Q: What does r2SCAN give for the (114) surface of LiCu7In8Te16 (I-4)?
A: The surface formation energy is 0.4 J/m².

Task: estimate the r2SCAN result for the (101) surface of SiB3 (Imma).
Answer: surface formation energy 2.2 J/m²

Task: estimate the r2SCAN result for the (310) surface of V3O5 (P2/c).
Answer: surface formation energy 1.2 J/m²

Task: estimate the r2SCAN result for a rhombohedral La3IrPt(0001) slab (#146).
Answer: surface formation energy 0.9 J/m²

Q: What does rev-vdW-DF2 give for a monoclinic ZrTe2S(100) slab (#11)?
A: The surface formation energy is 0.2 J/m².

Task: estimate the r2SCAN result for a tetragonal HoGa6(110) slab (#125).
Answer: surface formation energy 0.9 J/m²

Q: What does r2SCAN give for a triclinic CaLa8Sc7O24(20-3) slab (#2)?
A: The surface formation energy is 1.1 J/m².

Q: What does r2SCAN give for an orthorhombic Ti6MoRh5(132) slab (#65)?
A: The surface formation energy is 2.0 J/m².

Q: What does r2SCAN give for a monoclinic Ta5Ni(001) slab (#12) (without spin polarization)?
A: The surface formation energy is 2.5 J/m².

Task: estimate the r2SCAN result for an orthorhombic K2Cu2Te5(010) slab (#63).
Answer: surface formation energy 0.2 J/m²

Task: estimate the r2SCAN result for the (210) surface of Fe8Co (I4/mmm).
Answer: surface formation energy 2.6 J/m²

Task: estimate the r²SCAN+rVV10 result for a triclinic CuHg8Cd3Te12(111) slab (#1).
Answer: surface formation energy 0.3 J/m²